Calculated properties

| Compound | Space group | System | Theory | E_vac − E_VBM [eV] |
|---|---|---|---|---|
| Sr2BeSi2O7 | No. 113 | (201) slab | r2SCAN | 5.66 |